DFT results

transition-state theory on r2SCAN+rVV10 predicts that the reaction C2H3O2* + H2O → AcOH + OH* at a full inhibitor layer of acetic acid (bound by AcOH + OH* → C2H3O2* + H2O; 0.7 per nm²) on methylated amorphous SiO2 (a model of SiOCH), with 2.8 Si-CH3 and 1.4 OH per nm² (1.45 nm² cell, gas at 10 Pa) (remark: this method missed its lab check on layers' densities and losses; one patch of a glass that a learned potential made; the slab may have a lower form) has an Arrhenius E$_a$ of the reaction from the adsorbed state at 250 °C of 0.40 eV, a log10(A / s⁻¹) for the reaction from the adsorbed state at 250 °C of 10.2, a lg(k/s⁻¹) for the reaction starting from the adsorbed state, 250 °C of 6.3, a log10 k$_r$ (reverse reaction, k$_r$ in s⁻¹) at 250 °C of 7.4 and a log10 of the reaction probability per impingement at T = 250 °C of -4.9.